With DD-RSH-CAM, we obtain for S on the Cl site (S_Cl) (12-fold site) in Ba₂SrCl₆ (P6̄2m, no. 189) (1 in 36) (remark: doubtful) a calculated widest gap near the Fermi level of 3.876 eV.

Calculations on Ag₂HgGeSe₂Te₂ (C2, no. 5) with HISS yield a calculated widest gap near the Fermi level of 0.807 eV and a calculated gap between filled and empty levels of 0.807 eV.